Task: estimate the r²SCAN-D4//ωB97X-D3(BJ) result for gaseous Ni(CO)2(PMe3) (name: dicarbonyl(trimethylphosphine)nickel) (remark: not checked against measurements; the double hybrid and the other functionals disagree).
Answer: ionisation energy (vertical) 7.56 eV, adiabatic ionisation energy 7.20 eV, E(neutral) − E(anion) with both at the neutral equilibrium geometry 0.44 eV, electron affinity (adiabatic) 0.69 eV and vertical detachment energy of the anion 0.75 eV

Task: estimate the rev-vdW-DF2 on r²SCAN+rVV10 geometries result for one CO2 molecule in a-SiCN:H with 39 at.% H (modeled as Si36N22C28H54) (energetically preferred site in one glass model, centered 2.13 Å from the nearest atom of the unperturbed network, closest approach C–H at 2.25 Å) (remark: not checked against measurements; the glass is a bond-switching model; for the intact gas, which may also react with the glass).
Answer: dissolution energy (referenced to the free gas, negative if favorable) -0.28 eV

Task: estimate the PW6B95-D3(BJ)//ωB97X-D3(BJ) result for the gas-phase oxidative addition MoCp2 + SiH2Cl2 → MoH(SiHCl2)Cp2 (remark: the same calculation in ωB97M-V missed its lab check on activation energies).
Answer: ΔH‡(298 K) relative to separated reactants on the triplet surface -9.3 kJ mol⁻¹

Task: estimate the LAK on r²SCAN geometries result for a Zn atom (bonded to 5 O at 1.97 to 2.31 Å) in a-InGaZnO (In:Ga:Zn = 2:3:1) (defect-free, melt-quenched sample 1) (remark: such values missed their lab check; a learned potential made the glass).
Answer: ⁶⁷Zn C_Q -17.9 MHz